DFT results

With r2SCAN+D3(BJ), we obtain for tellurium on the arsenic site (site 1 of 2) in rhombohedral Al7P5As2 (space group #160) (site fraction 1/8) a substitution energy E_sub of 1.43 eV.
Calculations on W substituting for Pt in NiAs-type PtSn (space group P63/mmc) (1 in 16) with r2SCAN-L (remark: doubtful: it includes the strain energy of another functional's geometry) yield a substitution energy E_sub of 3.13 eV.
Calculations on gallium on the aluminum site in tetragonal MnAlSi (space group #129) (site fraction 1/8) with HSE06 (remark: doubtful) yield a substitution energy E_sub of 0.24 eV.
With GGA-PBEsol, we obtain for Pb substituting for V in VN (space group I41md) (1 in 18) a substitution energy E_sub of 9.15 eV.
With r²SCAN, we obtain for zinc on the sodium site in rhombohedral NaAg2BiBr6 (space group #146) (site fraction 1/4) a substitution energy E_sub of 3.26 eV.
Calculations on tellurium on the phosphorus site (4-fold site) in orthorhombic MgP2 (space group #64) (site fraction 1/24) with GGA-PBEsol (remark: doubtful) yield a substitution energy E_sub of 1.27 eV.
With LDA, we obtain for titanium on the platinum site in fluorite-type platinum dialuminide (site fraction 1/8) (remark: doubtful: it includes the strain energy of another functional's geometry) a substitution energy E_sub of 4.72 eV.
With GGA-PBEsol, we obtain for Ge substituting for Sn in Cu3Sn2Bi (space group P63/mmc) (1 in 12) a substitution energy E_sub of 0.40 eV.
With r²SCAN, we obtain for mercury on the zinc site (site 2 of 2) in hexagonal Sr4Pd5Zn3 (space group #187) (site fraction 1/9) a substitution energy E_sub of -0.16 eV.
Calculations on Bi substituting for Ni in NiSi2 (space group Fm-3m) (1 in 16) with r²SCAN (remark: doubtful) yield a substitution energy E_sub of 6.94 eV.
Calculations on P substituting for Se (site 2 of 4) in Ge8S3Se4Te (space group Cm) (1 in 12) with HSE06 (remark: doubtful: it includes the strain energy of another functional's geometry) yield a substitution energy E_sub of 0.89 eV.
With r²SCAN, we obtain for bismuth on the tellurium site (site 2 of 3) in orthorhombic Zn3SeTe2 (space group #25) (site fraction 1/8) a substitution energy E_sub of 2.06 eV.